[DFT-r2SCAN] CaGe(PO4)2 (C2/c, no. 15): peak center of the strongest Raman line = 402 cm^-1, percent of the area under the Raman spectrum due to the strongest band = 34, absolute Raman efficiency of the dominant peak = 73 ×10⁻⁹ per cm per sr, Raman scattering efficiency dS/dΩ summed over all modes = 210 ×10⁻⁹ per cm per sr, average electronic dielectric constant = 2.86
[DFT-r2SCAN] Y3Ge6N11 (P4bm, no. 100): largest purely electronic Pockels coefficient r_el = 0.85 pm/V
[r²SCAN+rVV10 and r²SCAN] MgHg3S4 (P-43m): effective longitudinal optical phonon frequency = 23 meV
[DFT-r2SCAN] Cu6TaVS8 (P-4m2): lattice vibrational free energy at 50 K = 40 meV per atom, lattice vibrational free energy at 100 K = 37 meV per atom, lattice vibrational free energy at 200 K = 21 meV per atom, lattice vibrational free energy at 298 K = -5 meV per atom, lattice vibrational free energy at 600 K = -125 meV per atom, lattice vibrational free energy at 1000 K = -342 meV per atom
[r²SCAN+rVV10] SrGaAs (Pnma), at 600 K (remark: metallic, and in good metals electrons carry most of the heat; the lattice part leaves out scattering by electrons, so may be too high): lattice thermal conductivity κ_L of an individual 100 nm crystallite along the a axis = 1.2 W/(m·K), lattice thermal conductivity along the b axis within a single 100 nm grain = 1.8 W/(m·K), intragranular κ_lat along the c axis (grain size 100 nm) = 0.98 W/(m·K)
[r²SCAN and HSE06] lanthanum platinum chromium oxide LaPtCrO6 (P-31c, no. 163): static dielectric constant = 28.2
[DFT-r2SCAN] GeAs2O7 (P-1): static dielectric constant = 7.2
[r²SCAN+U and HSE06] manganese titanium oxide Mn3TiO8 (P6_3mc, no. 186): maximum squared thickness-shear coupling factor = 1.1 %, maximum effective transverse piezoelectric coefficient e_31,f = 0.25 C m⁻², highest figure of merit for piezoelectric energy harvesting = 0.34 GPa
[r²SCAN with spin–orbit coupling] Cd4TeSe2S (I-42m), holes (remark: The undoped crystal's own electrons and holes change the coefficient by 10 μV/K or more up to 10¹⁸ per cm³ at 900 K, and the second set's often at heavier doping and lower temperature too. Those values hang on the gap, and on giving electrons and holes the same relaxation time. r2SCAN usually makes a gap too narrow. HSE06 gives these bands a gap of 1.43 eV): thermoelectric power (TEP) at 900 K with doping of 1e+18 per cubic centimetre = 658 uV/K, thermoelectric power (TEP) at 900 K with doping of 1e+19 per cubic centimetre = 481 uV/K, thermoelectric power (TEP) at 900 K with doping of 1e+20 per cubic centimetre = 289 uV/K, thermoelectric power (TEP) at 900 K with doping of 1e+21 per cubic centimetre = 128 uV/K
[DFT-r2SCAN] barium titanium fluoride BaTi2F10 (C2/c, no. 15), evaluated at temperature T = 300 K: cubic-to-harmonic force ratio in percent at classical thermal displacements = 16, percent of heat-carrying phonon scattering due to four-phonon processes = 19, coherences' conductivity κ_C as a percentage of total lattice thermal conductivity = 40
[DFT-HSE06] 6H-Ba3SrTa2O9: high-frequency dielectric constant = 3.55, RI = 1.88, linear birefringence = 0.084, sub-bandgap reflectance = 0.094, high-frequency polarizability α_∞ = 27.2 Å³ per formula unit
[r²SCAN with spin–orbit coupling] In3AlSb4 (I-42m) (remark: The undoped crystal's own electrons and holes change the coefficient by 10 μV/K or more up to 10¹⁸ per cm³ at 600 K and up to 10¹⁹ at 900 K, and the second set's often at heavier doping and lower temperature too. Those values, of which some even have their sign reversed, hang on the gap, and on giving electrons and holes the same relaxation time. r2SCAN usually makes a gap too narrow. HSE06 gives these bands a gap of 0.64 eV): S_undoped(300 K) = -515 uV/K, S_undoped(600 K) = -254 uV/K, S_undoped(900 K) = -195 uV/K
[DFT-r2SCAN] lanthanum gallium chloride La3Ga4Cl (I4/mcm, no. 140): T_c using a Morel–Anderson pseudopotential μ* of 0.10 = 0.13 K, T_c using a Morel–Anderson pseudopotential μ* of 0.16 = 0.00 K
[DFT-r2SCAN] MgCdPu2O8 (Cmmm): specific heat at constant volume at 298 K = 0.321 J/(g K)
[DFT-r2SCAN] manganese cobalt germanide MnCoGe (P3m1, no. 156): average linear coefficient of thermal expansion (CTE) at 1000 K = 11.8 ×10⁻⁶ K⁻¹
[r²SCAN with spin–orbit coupling] Cd2TeSe (P-4m2, no. 115), electrons as charge carriers: thermoelectric power (TEP) at 900 K with doping of 1e+18 per cubic centimetre = -338 uV/K, thermoelectric power (TEP) at 900 K with doping of 1e+19 per cubic centimetre = -168 uV/K